First-principles data

## gas-phase conversion of Zn(CH₃)₂ to Zn(SiH₃)(CH₃) via silylation by SiH₄ with release of CH₄
ωB97M-V//ωB97X-D3(BJ) results
remark: not checked against measurements
reaction Gibbs free energy (T = 400 °C, p = 1 bar): -38.6 kJ mol⁻¹

## gas-phase conversion of BCl₃ to BCl₂SiH₃ via silylation by SiH₄ with release of HCl
ωB97M-V//ωB97X-D3(BJ) results
remark: not checked against measurements
reaction Gibbs free energy (T = 400 °C, p = 1 bar): 78.7 kJ mol⁻¹